* surface-fluorinated α-Al2O3(0001) bearing 15.3 bridge-bonded F per nm², surface F atom (bonded to O of the adsorbate; 1.4 Å above the adsorbate-free surface's top heavy atom) beside reacted atomic O (turned into FO (with F from the slab, on Al)), adsorbate coverage of 0.73 per nm²: r²SCAN+rVV10 (remark: other products may be lower) surface–adsorbate F–O bond length 1.43 angstrom
* α-cristobalite SiO2(101) with 4.9 single silanols per nm², F atom (bonded to O of the surface) of reacted F2 (split into F (on Si) and FHO (with OH from the slab, with no bond to the surface)), coverage 0.61 per nm²: r²SCAN+rVV10 (remark: other products may be lower) F(adsorbate)-O(surface) bond distance 1.43 angstrom, height above the topmost non-hydrogen atom of the adsorbate-free surface 2.2 angstrom